First-principles data

## PtSeSr2 [P4/mmm, No. 123]
PBEsol results
G_Hill: 24.96 GPa
Young's modulus E in the Hill approximation: 63.62 GPa
C11: 77.87 GPa
C12: 47.39 GPa
C13: 16.02 GPa

## Ba4GeP [P4/mmm]
PBEsol results
C33: 54.88 GPa
C44: 5.58 GPa
direction-averaged Drude plasma frequency: 2.018 eV
Drude plasma frequency for light polarized in the basal plane: 2.036 eV
free-carrier plasma energy in the c direction: 1.982 eV
(ρλ)_avg over directions: 33.73 10⁻¹⁶ Ω m²

## AlGaN2 [P3m1, No. 156]
SevenNet-l3i5+D3(BJ) (machine-learned potential) results
mean atomic volume: 10.9 Å³/atom

## Ba3Ca3Se5S [Cm]
HSE06 results
mean atomic volume: 30.5 Å³/atom

## SrCa3Li2 [P4mm]
PBEsol results
lowest zone-center optical phonon frequency (negative if imaginary): 55.82 cm-1
ρab (phonon-limited, 300 K): 13.33 μΩ cm
c-axis ρe-ph at 300 K: 14.41 μΩ cm
total EPC strength λ: 0.159
electron mean free path at 300 K: 14.87 nm

## AlAs2Ga2P [P3m1, No. 156], under biaxial strain of +1.5% in the (0001) plane
RS-DDH results
calculated band gap: 1.53 eV

## Hf2CSe [P63/mmc]
PBEsol results
remark: without LO-TO splitting
highest optical phonon frequency at Γ: 594 cm-1

## Pt2Ta [Cmcm, No. 63]
LDA results
electronic DOS in a window of about ±0.2 eV centered on the Fermi energy: 0.417 states/eV per atom

## CuLuO2 [P6_3/mmc, No. 194], (10-10) plane strained biaxially by -1.5%, remaining dimensions unchanged
r2SCAN results
energy difference ΔE with respect to the unstrained lattice: 7.679 meV/atom
average in-plane stress (tensile positive): -5.865 GPa

## PbSiSn3 [R3m, No. 160]
r2SCAN results
remark: without LO-TO splitting
highest optical phonon frequency at Γ: 321 cm-1

## Ta4FeCo [I422], +1.5% shear strain between [110] and [001]
r2SCAN results
⟨dNN⟩: 2.563 Å
minimum first-shell distance around Ta: 2.575 Å
longest Ta–X distance (X = first-shell neighbor): 3.227 Å

## LaTi3 [P-6m2, No. 187]
r2SCAN+SOC results
calculated band gap: 0.00 eV

## Ca2Co3FeP2Si2 [C2, No. 5], under biaxial strain of +2.4% in the (001) plane
PBEsol results
calculated band gap: 0.00 eV

## LiZn2GaS4 [I-42m]
PBEsol results
directionally averaged hole effective mass (harmonic mean): 0.518 m_0
G_Hill: 28.04 GPa
Young's modulus E in the Hill approximation: 73.23 GPa
C11: 85.37 GPa
C12: 48.90 GPa

## AlIn3S6 [Cm, No. 8], strained +2.4% in shear between [100] and [010]
PBEsol+D3(BJ) results
remark: doubtful: the cells may differ in a second way, such as a distortion that only some of them made, so their differences needn't come from the stated change
calculated minimum vertical band gap: 0.985 eV

## AgAu2Cu3In3Y3 [Imm2, No. 44]
r2SCAN results
electronic DOS in a window of about ±0.4 eV centered on the Fermi energy: 0.357 states/eV per atom
highest Γ-point phonon frequency of the simulation cell: 175.3 cm-1
formation energy referenced to the F-43m phases of YAgCuIn and YAuCuIn: -0.707 meV/atom